Simulation summary

When the reaction RuCp2* + O* → Ru(cyclo[CCHCHCHCH])(Cp)* + OH* on Ru(10-15) is calculated with harmonic transition-state theory on rev-vdW-DF2 (remark: this method missed its lab check on barriers; a lower minimum lies just before the saddle), the log10 of the forward rate constant in s⁻¹ (200 °C, per site at unit coverages) is 3.3, the log10 of the forward rate constant in s⁻¹ (300 °C, per site at unit coverages) is 5.0 and the log10 of the forward rate constant in s⁻¹ (400 °C, per site at unit coverages) is 6.2.

We ran harmonic transition-state theory on optB88-vdW//rev-vdW-DF2 on the reaction N2H4* → NH2NH* + H* on Mo(110) precovered with 1.1 PhEt per nm² (1.75 nm² cell, PhEt: ethylbenzene) (remark: the same calculation in rev-vdW-DF2 missed its lab check on clean surfaces' barriers) and found that its log10 of the forward rate constant in s⁻¹ (200 °C) is 8.6, its log10 of the forward rate constant in s⁻¹ (300 °C) is 9.4, its log10 of the forward rate constant in s⁻¹ (400 °C) is 9.9 and its log10 of the backward rate constant in s⁻¹ (300 °C, per site at unit coverages) is -2.7.